Simulation summary

DFT-PBEsol predicts that Ru7Ta (P-6m2) has a lowest optical phonon frequency at Γ (imaginary shown as negative) of 48.34 cm^-1, an ab-plane electron-phonon resistivity at 300 K of 11.48 μΩ cm, an e-ph resistivity at 300 K (I ∥ c) of 27.76 μΩ cm, an electron-phonon interaction constant lambda of 0.614 and an electron mean free path λ (300 K) of 5.933 nm.

DFT-r2SCAN predicts that diamond (carbon) (+1.5% biaxial strain in the (110) plane) has a lowest optical phonon frequency at Γ (imaginary shown as negative) of 1267 cm^-1, an average high-frequency dielectric constant of 5.835 and a directionally averaged long-wavelength refractive index of 2.416. When unstrained C (diamond, Fd-3m) is measured, the electronic permittivity is 5.9 and the refractive index is 2.42 (visible light).

DFT-PBEsol gives AlMnCo2 (P4/mmm) a lowest optical phonon frequency at Γ (imaginary shown as negative) of 171.5 cm^-1.

DFT-PBEsol gives Al2InBP4 (P3m1) a lowest optical phonon frequency at Γ (imaginary shown as negative) of 52.44 cm^-1, an isotropic average of the lattice thermal conductivity tensor at 300 K of 5.758 W/(m·K), a phonon thermal conductivity perpendicular to the c-axis at 300 K of 6.054 W/(m·K), a κL along the c axis at 300 K of 5.167 W/(m·K) and a mean κ_lat of the monoisotopic crystal at T = 300 K of 5.764 W/(m·K).

DFT-HSE06 predicts that wolfram (P6/mmm) has a lowest optical phonon frequency at Γ (imaginary shown as negative) of -257.4 cm^-1.

DFT-r2SCAN gives Ca5SrO6 (C2/m) (-1% biaxial strain in the (001) plane) a lowest optical phonon frequency at Γ (imaginary shown as negative) of 156.9 cm^-1, an average high-frequency dielectric constant of 3.535 and a directionally averaged long-wavelength refractive index of 1.880.

rev-vdW-DF2 gives PdPtH6 (R-3) a lowest optical phonon frequency at Γ (imaginary shown as negative) of 109.1 cm^-1.

PET-MAD-S 1.6 (machine-learned potential) gives trimolybdenum phosphide (Pm-3n) a lowest optical phonon frequency at Γ (imaginary shown as negative) of 60.14 cm^-1.